We ran r2SCAN on r2SCAN+rVV10 geometries on a Hf atom (in C9H17HfN2; bonded to 2 N and 5 C, and to 3 O of the surface) of the adsorbed product of the step HfCp(NMe2)3 → Hf(C5H5)(NMe2)2* + NMe2* on clean monoclinic HfO2(-111) surface (adsorbed at a surface density of 0.76 × 10¹⁴ per cm²) (remark: the product may have lower forms) and found that its ground-state QTAIM charge of Hf is 2.41 e, its final-state partial charge on Hf from Bader analysis, including the charge of the core hole is 2.39 e and its Bader electrons gained by the adsorbate upon core-hole creation (overestimates the charge transfer) is 0.38.